Calculated properties

DFT (r2SCAN) run on NbN [P-6m2], dissolved Ag, rich limits set by the pure elements or spontaneous vacancies, ignoring other compounds (remark: this method missed its lab check) finished: equilibrium Ea for Nb-vacancy-assisted diffusion from the ground-state site, Nb-rich = 5.86 eV, N-rich equilibrium activation enthalpy of diffusion via V_Nb, with its most stable site as the zero of energy = 3.20 eV
DFT (r2SCAN) run on Nb4N3 [I4/mmm], dissolved Si, rich limits set by the pure elements or spontaneous vacancies, ignoring other compounds (remark: this method missed its lab check) finished: equilibrium Ea for Nb-vacancy-assisted diffusion from the ground-state site, Nb-rich = 4.75 eV, N-rich equilibrium activation enthalpy of diffusion via V_Nb, with its most stable site as the zero of energy = 3.02 eV
DFT (r2SCAN) run on NbC (niobium carbide) [Fm-3m], Ge impurity, rich limits from the elemental reference phases or the onset of spontaneous vacancy formation, neglecting secondary compound phases (remark: this method missed its lab check; this route is in doubt) finished: equilibrium Ea for Nb-vacancy-assisted diffusion from the ground-state site, Nb-rich = 7.10 eV, Nb-rich equilibrium activation enthalpy of diffusion via V_C, with its most stable site as the zero of energy = 3.49 eV, C-rich equilibrium activation enthalpy of diffusion via V_Nb, with its most stable site as the zero of energy = 7.03 eV, equilibrium Ea for C-vacancy-assisted diffusion from the ground-state site, C-rich = 3.67 eV
optB86b-vdW on r2SCAN geometries run on Nb2N (niobium nitride) [P-31m], Sc impurity, rich limits from the elemental reference phases or the onset of spontaneous vacancy formation, neglecting secondary compound phases (remark: the same calculation in r2SCAN missed its lab check) finished: equilibrium Ea for Nb-vacancy-assisted diffusion from the ground-state site, Nb-rich = 6.24 eV, N-rich equilibrium activation enthalpy of diffusion via V_Nb, with its most stable site as the zero of energy = 4.67 eV
RPBE on r2SCAN geometries run on NbSi2 [P6222], dissolved Os, rich limits set by the pure elements or spontaneous vacancies, ignoring other compounds (remark: the same calculation in r2SCAN missed its lab check; this route is in doubt) finished: equilibrium Ea for Nb-vacancy-assisted diffusion from the ground-state site, Nb-rich = 8.13 eV, Si-rich equilibrium activation enthalpy of diffusion via V_Nb, with its most stable site as the zero of energy = 6.55 eV